| crystal | case | theory | remark | result |
|---|---|---|---|---|
| pristine wurtzite ZnO(10-10) | reaction HfCl4 → HfCl3* + Cl* (dissociative adsorption), cell cross-section 1.34 nm² parallel to the surface | ωB97M-V//r²SCAN+rVV10 | not checked against measurements | precursor-state adsorption energy before reaction (negative = bound) -4.22 eV; ΔE_rxn from the separated reactants to the product -3.97 eV |
| gas-phase reaction e + RhF2(NH2) → NH2⁺ + RhF2 + 2e | - | PBE0-D3(BJ)//ωB97X-D3(BJ) | not checked against measurements; a ground state's spin is unsure | minimum energy thermochemically required for the reaction at 0 K 12.98 eV |